First-principles data

| Formula | Space group | System | Theory | Remark | Result |
|---|---|---|---|---|---|
| Li9NS3 | Pm-3m | Cd at the Li position (Cd_Li) (8-fold site), sublattice concentration 1/36 | r2SCAN | - | total spin magnetic moment of the cell 1 Bohr magnetons; maximum site-projected spin moment 0.104 Bohr magnetons |
| Ni6PtSn | P-6m2 | neutral Ni vacancy (V_Ni) (site 1 of 2), simulation box of 24 atoms | PBEsol | - | electronic density of states near the Fermi level (within about 0.4 eV) 1.432 states/eV per atom; spin polarization around the Fermi energy -23.01 %; total spin magnetic moment of the cell 5.089 Bohr magnetons; maximum site-projected spin moment 0.333 Bohr magnetons |
| CdPb3SSeTe2 | Fmmm | - | r2SCAN | doubtful: the cell and its end members may not have kept one structure | ΔH_mix relative to Pb4SSeTe2 (Pmmm) and Cd4SSeTe2 (Pmmm) -17.11 meV atom⁻¹ |
| Fe2Ni3Pd3 | Pmmm | neutral Ni antisite on the Pd site (Ni_Pd) (next to 4 Fe, 6 Ni and 2 Pd), vs. pure elements, 32 atoms/cell | PBEsol | - | defect formation energy 0.07 eV |
| AlGaIn4Sb6 | P3m1 | neutral In vacancy (V_In) (site 1 of 4), simulation box of 36 atoms | PBEsol | - | computed occupied-unoccupied gap 0.000 eV |
| As4Ga4InN(0 1 0) surface | Cm | 5.9 Å thick layer | r2SCAN | - | conduction band minimum below the vacuum level 4.43 eV |
| TiPd3Zn2 | P4/mmm | neutral Ti-on-Zn antisite, 24-atom cell | r2SCAN | - | average outward displacement of the defect's nearest neighbors 0.004 Å; greatest distance moved by any host atom 0.064 Å |
| Ca2CuO3 | Immm | Mg substituting for Cu, 1 in 5 | PET-OMAD-S (machine-learned potential) | - | substitution energy -2.54 eV |
| CoIrLaO6(11-20) surface | P312 | 7.6 Å thick layer | r2SCAN | doubtful: the run may have ended in a false, metastable or unconverged electronic or spin state | electronic density of states near the Fermi level (within about 0.2 eV) 0.244 states/eV per atom; spin polarization around the Fermi energy -90.33 %; maximum site-projected spin moment 1.964 Bohr magnetons |
| Br2K3NaO | I4mm | - | MACE-MPA-0 (machine-learned potential) | doubtful: the cell and its end members may not have kept one structure | ΔH_mix relative to K4OBr2 (I4/mmm) and Na4OBr2 (I4/mmm) 34.59 meV atom⁻¹ |
| CrN7Ti4Zr2 | I4/mmm | - | PBEsol | not the ground state | length of lattice vector a 3.064 Å; c-axis lattice parameter 29.98 Å |
| Ge4MoTi | C2/m | Sc at the Ti position (Sc_Ti), sublattice concentration 1/6 | HSE06 | - | electronic density of states near the Fermi level (within about 0.4 eV) 0.294 states/eV per atom |
| AuBaPd2(11-20) surface | R-3m | 9.2 Å thick layer | PBEsol | - | work function φ 3.74 eV |
| Co4Ni8Pt(1 0 0) surface | C2/m | 7.8 Å thick layer | PBEsol | - | work function φ 4.54 eV |
| V3TaNb2C6 | P-1 | - | HSE06 | - | electronic density of states near the Fermi level (within about 0.4 eV) 0.336 states/eV per atom |
| Ca2Ta2O7 | Fd-3m | P substituting for O (next to 2 Ta), 1 in 28 | MACE-MPA-0 (machine-learned potential) | - | substitution energy 7.71 eV |
| AlB2LaO6 | R-3 | S at the O position (S_O), with 16.7% sulfur | r2SCAN+D4 | - | computed maximum gap around the Fermi energy 4.202 eV; computed occupied-unoccupied gap 4.202 eV |
| Ag7Au2InSn2 | P3m1 | neutral In vacancy (V_In), simulation box of 48 atoms | r2SCAN | - | average outward displacement of the defect's nearest neighbors -0.059 Å; greatest distance moved by any host atom 0.198 Å |
| LaO6Sn2 | I-42m | - | MACE-MPA-0 (machine-learned potential) | - | mean atomic volume 14.8 Å³ per atom |
| Cl3KMn | I4/mcm | S at the Cl position (S_Cl) (2-fold site), sublattice concentration 1/24 | PBEsol | - | total spin magnetic moment of the cell 1 Bohr magnetons; maximum site-projected spin moment 4.298 Bohr magnetons |
| Ti3VC2N2 | P4/mmm | Sn substituting for V, 1 in 4 | HSE06 | - | substitution energy 5.67 eV |
| Ge3NiPt5 | Amm2 | - | PET-OMat-S (machine-learned potential) | - | lowest zone-center optical phonon frequency (negative if imaginary) 52.22 cm^-1 |
| S3Sc2(0 1 0) surface | Fddd | 10.3 Å thick layer | vdW-DF3-opt1 | - | conduction band minimum below the vacuum level 4.62 eV |
| BeSe4Zn3(1 0 0) surface | I-42m | 13.8 Å thick layer | TASK | - | ionisation energy 6.31 eV |